In-Ga-Zn oxide (amorphous, 4:1:1 metal atomic ratio), metal with a share of the trapped electrons at interstitial H (charge -1; with two electrons trapped on metals)
functional: r2SCAN ΔSCF
remark: not checked against measurements; a learned potential made the glass; some sites may ionize in a larger cell; some sites aren't minima in HSE06; most sites include a lasting rearrangement of the glass; most sites are probably less stable than at charge +1
1σ spread of the In 3d core-level binding-energy shift over 23 sites where that atom is In: 0.21 eV

the gas-phase dissociative ionization e⁻ + GaH2(SiMe3) → GaH2 + SiMe3⁺ + 2 e⁻
functional: ωB97M-V//ωB97X-D3(BJ)
remark: not checked against measurements
thermochemical reaction threshold ΔE(0 K): 9.03 eV

Ru(CH2CHCHCH2)(CO)3 on Ru(0001)
functional: detailed balance with unit sticking on RPBE//rev-vdW-DF2
remark: the same calculation in rev-vdW-DF2 missed its lab check on binding energies
log10(k_d/s⁻¹) for desorption at 200 °C: 1.8
log10(k_d/s⁻¹) for desorption at 300 °C: 4.9
log10(k_d/s⁻¹) for desorption at 400 °C: 7.0

the reaction Ir(EtCp)(cod)* + O* → Ir(EtCp)* + cyclo[CH(O)CH2CH2CHCHCH2CH2CH]* on Ir(111), cod: 1,5-cyclooctadiene
functional: rev-vdW-DF2
remark: this method puts whole depositions too far uphill
ΔE_rxn (species adsorbed separately): -1.91 eV

GaAs (F-43m) with S on 3.7% of the As sites (8.1×10²⁰ cm⁻³), periodic array of neutral dopants, at the undoped r2SCAN lattice, no spin-orbit coupling
functional: TASK on r2SCAN geometries
remark: not checked against measurements
change in energy on doping of the lowest level arising from the conduction band edge splitting: -0.238 eV
spectral weight carried by the lowest level arising from the conduction-band-edge splitting: 74 %
ΔE_C on doping, 2nd-lowest sublevel of the split edge: 0.251 eV
spectral weight of the second-lowest sublevel of the split CBM: 25 %

reaction MoH2(cyclo[CCHCHCHCH])(Cp)* → MoH2(Cp)* + cyclo[CCHCHCHCH]* on Mo(111)
functional: harmonic transition-state theory on optB88-vdW//rev-vdW-DF2
remark: the same calculation in rev-vdW-DF2 missed its lab check on barriers
decadic logarithm of the forward rate coefficient in s⁻¹ at 200 °C: 7.7
decadic logarithm of the forward rate coefficient in s⁻¹ at 300 °C: 8.6
decadic logarithm of the forward rate coefficient in s⁻¹ at 400 °C: 9.3
common logarithm of the rate constant of the back reaction in s⁻¹ per site, at 300 °C and unit coverages: 6.5

reaction Cu(acac)2* → Cu(acac)* + acac* on Al-terminated θ-CuAl2(001) precovered with 15.9 Al per nm², 1.83 nm² cell, acac: acetylacetonate
functional: harmonic transition-state theory on optB88-vdW//rev-vdW-DF2
remark: the same calculation in rev-vdW-DF2 missed its lab check on clean surfaces' barriers; a bond is so stretched that an adsorbate may be little more than its pieces; an adsorbed state may be short-lived; it may split as it lands; the saddle is mainly another motion than the bond's breaking; may be too fast, as any rise to the separated fragments isn't counted
decadic logarithm of the forward rate coefficient in s⁻¹ at 200 °C: 12.3
decadic logarithm of the forward rate coefficient in s⁻¹ at 300 °C: 12.3
decadic logarithm of the forward rate coefficient in s⁻¹ at 400 °C: 12.3

amorphous InGaZnO4 quenched at 3 K/ps, Ga atom (neighbours O at 1.81, 1.82, 1.83 and 1.87 Å; nearest metal In at 2.97 Å; 3.51 Å from the defect) at interstitial H (charge 0; as H on metal; nearest metals Zn at 1.7 Å, Ga at 2.1 Å, Zn at 2.8 Å, Ga at 3.2 Å and In at 3.4 Å)
functional: HSE06 on r2SCAN geometries
remark: a learned potential made the glass; this form is never the stable one in HSE06
spin-up minus spin-down s-electron count in the atomic PAW sphere: -0.001 electrons
p-orbital spin population in the atom's PAW sphere: 0.001 electrons
l = 2 spin population in the atom's PAW augmentation sphere: 0.002 electrons

gas-phase silylation Ni(tmeda)Cl2 + Si2H6 → Ni(tmeda)(SiH3)Cl + SiH3Cl, tmeda: tetramethylethylenediamine
functional: PW6B95-D3(BJ)//ωB97X-D3(BJ)
remark: not checked against measurements
activation enthalpy at 298 K relative to the separated reactants on the singlet surface: 95.9 kJ mol⁻¹

gas-phase dissociative ionization e⁻ + GeH3Me → GeH3 + CH3⁺ + 2 e⁻
functional: CCSD(T)//ωB97X-D3(BJ)
remark: not checked against measurements
thermochemical reaction threshold ΔE(0 K): 13.13 eV

wurtzite GaN with Sc on 8.33% of the cation sites, (0001) film at -1% biaxial strain, one quasi-random Ga44Sc4N48 cell, uniform polarization reversal through the layered hexagonal structure
functional: DFT (r2SCAN)
remark: the same calculation in r2SCAN+rVV10 missed its lab check; real films switch at far lower fields
theoretical intrinsic coercivity from the steepest slope of the polarization-reversal path, forward: 43.0 MV/cm
intrinsic coercive field from max. dE/dP along the path, backward switching: 43.2 MV/cm

Ir substituted at the Ta position in non-crystalline TaN, site average
functional: RPBE on r2SCAN geometries
remark: not checked against measurements; a learned potential made the glass
substitutional energy with respect to bulk iridium and bulk tantalum: 2.48 eV

dissociative electron ionisation of an isolated GeH3(NiPr2) molecule into GeH3⁺, neutral NiPr2 and 2 outgoing electrons
functional: r2SCAN-D4//ωB97X-D3(BJ)
remark: not checked against measurements
thermochemical reaction threshold ΔE(0 K): 10.77 eV

reactant complex of the gas-phase abstraction Ir(EtCp)(cod) + CH3 → Ir(cyclo[CH2CH2CHCHCH2CHCHCH])(EtCp) + CH4, doublet; cod: 1,5-cyclooctadiene
functional: ωB97X-D3(BJ)
ΔS with respect to the free reactants at 298 K and 1 bar: -100.9 J/(mol K)
sum of Hirshfeld atomic charges Σq over the fragment from reactant 1: 0.00 e
spin density summed over the first reactant's atoms: 0.02

yttrium aluminum garnet (YAG), La(Y) defect
functional: DFT (r2SCAN)
closest lanthanum–oxygen distance, charge state -1: 2.41 Å
displacement of La from the lattice site in charge state -1: 0.02 Å

O-site N in amorphous In-Ga mixed oxide ([In]:[Ga] = 1:5), E_F = E_C, relative to ½N2 and ½O2, O site bonded in the pristine host to Ga at 1.91, 2.06 and 2.07 Å and In at 2.33 Å
functional: hybrid DFT (HSE06)
remark: a learned potential made the glass; not checked against measurements, and a related check on crystals missed; one site in one model
energy of formation for charge state +1: 6.33 eV
energy of formation for charge state -1: 3.04 eV

rutile TiO2/GeO2 (110) superlattice, 2 and 1 cation planes in turn, stress-free, space group Cmmm, the ideal rutile cell's axes a ≤ b
functional: r2SCAN+rVV10
remark: not checked against measurements
cell length a: 4.534 Å
unit cell parameter b: 4.534 Å
lattice constant c: 2.921 Å
formula-unit volume: 30.02 Å^3

bare TiN(100) slab, reaction imidazole → N2C3H3* + H* (by N-H scission, with the H going to the surface's N), lateral cell area 1.16 nm², under 10 Pa of gas
functional: transition-state theory on optB88-vdW//r2SCAN+rVV10
remark: r2SCAN+rVV10 missed its lab check on sticking probabilities; its electronic state is in doubt; the product can fall back, so it assumes a further step that takes 1 s; with estimated vibrations
common logarithm of the net per-site reaction rate in s⁻¹ at 150 °C, competition from other reactions ignored: -5.2
common logarithm of the net per-site reaction rate in s⁻¹ at 250 °C, competition from other reactions ignored: -6.6
common logarithm of the net per-site reaction rate in s⁻¹ at 350 °C, competition from other reactions ignored: -7.6
common logarithm of the net per-site reaction rate in s⁻¹ at 450 °C, competition from other reactions ignored: -8.3

gaseous Ir(CO)2(NO), name: dicarbonyl(nitrosyl)iridium
functional: binary-encounter-Bethe (BEB) theory on Hartree-Fock orbitals with an ωB97M-V threshold
remark: not checked against measurements; Hartree-Fock's electronic state may differ from DFT's
electron-impact total ionization cross section (TICS) at 10 eV: 0.140 Å²
electron-impact total ionization cross section (TICS) at 12 eV: 0.763 Å²
electron-impact total ionization cross section (TICS) at 15 eV: 2.05 Å²
electron-impact total ionization cross section (TICS) at 20 eV: 4.01 Å²
electron-impact total ionization cross section (TICS) at 30 eV: 7.97 Å²
electron-impact total ionization cross section (TICS) at 50 eV: 11.7 Å²

(100) surface of LiF, reaction Li* + F* + 2 pyridine(g) → Li vacancy + LiF(py)2(g) (py = pyridine) at a top Li atom (originally bonded to 5 F), 1.18 nm² surface cell
functional: rev-vdW-DF2//r2SCAN+rVV10
remark: not checked against measurements
overall reaction energy per removed atom: 2.11 eV

free-standing Hf0.5Zr0.5O2 slab (parent phase: polar orthorhombic Pca21, orientation: (111), cation layers: 3), polar axis c, Hf and Zr in alternate planes, in-plane lattice relaxed, with areas as cut, bare
functional: one-shot HSE06 on r2SCAN+rVV10 orbitals and geometries
remark: not checked against measurements; the k-mesh can miss a band edge
ionization energy I at the face with positive polarization charge: 7.03 eV
ionisation energy I of the surface with negative bound charge: 8.23 eV
P+ surface electron affinity: 2.04 eV
electron affinity (EA) on the face with negative polarisation charge: 3.24 eV
calculated energy band gap (counting any surface states): 4.99 eV

gas-phase dissociative electron attachment e⁻ + InMeF(dmp) → InF(dmp) + CH3⁻, dmp: 3-dimethylaminopropyl
functional: B2GP-PLYP-D3(BJ)//ωB97X-D3(BJ)
remark: not checked against measurements
thermochemical reaction threshold ΔE(0 K): 2.76 eV

hafnium nitride (No. 225), Pt(Hf) defect, chemical potentials bounded by the elemental phases or spontaneous vacancy formation, competing compounds not considered
functional: RPBE on r2SCAN geometries
remark: not checked against measurements
heat of solution of bulk platinum at the Hf-rich limit: 4.00 eV
heat of solution of bulk platinum at the N-rich limit: 3.23 eV

B-doped wurtzite AlN with B on 6.25% of cation sites, cell and ions relaxed to zero stress, one Al45B3N48 SQS cell, single ferroelectric domain
functional: DFT (r2SCAN)
remark: not checked against measurements
stiffness matrix element C11: 418 GPa
stiffness matrix element C12: 140 GPa
stiffness matrix element C13: 109 GPa
stiffness matrix element C33: 395 GPa
stiffness matrix element C44: 127 GPa